DFT results

formula & space group & theory & calculated band-gap energy [eV] \\
\hline
cubic LiScRhSb & F$\bar{4}$3m, no. 216 & HSE06 & 1.15 \\
LiGaP₄O₁₂ & Pbcn & HSE06 & 7.46 \\
Li3LaAs2 & P63mc & r²SCANh & 1.83 \\
LaZrO2 & P2/c & r2SCAN & 0.00 \\
ScHf2N & P3m1 & r2SCAN & 0.00 \\
monoclinic LiSc$_{2}$TaN$_{4}$ & P2$_{1}$/m, no. 11 & r2SCAN & 1.53 \\
tetragonal V$_{5}$Ga$_{2}$P & I4/mcm, no. 140 & HSE06 & 0.00 \\
tetragonal CuTaF$_{6}$ & I4/m, no. 87 & HSE06 & 2.87 \\
orthorhombic TiMnAuP & Pmm2, no. 25 & r²SCAN+rVV10 & 0.00 \\
monoclinic Al$_{4}$TaNb$_{3}$O$_{16}$ & P2, no. 3 & HSE06 & 4.82 \\
monoclinic ZnGeSiO$_{5}$ & P2/c, no. 13 & r2SCAN & 4.02 \\
orthorhombic GeWO$_{5}$ & Pmc2$_{1}$, no. 26 & r2SCAN & 3.20 \\
triclinic KNa$_{13}$LaTcSi$_{4}$O$_{20}$ & P1, no. 1 & HSE06 & 1.87 \\
monoclinic Mg$_{3}$NbO$_{5}$ & C2/m, no. 12 & r2SCAN & 0.33 \\
rhombohedral Cu$_{12}$VAs$_{3}$S$_{16}$ & R3c, no. 161 & HSE06 & 1.60 \\
TiPtCu2 & Pmm2 & r2SCAN & 0.00 \\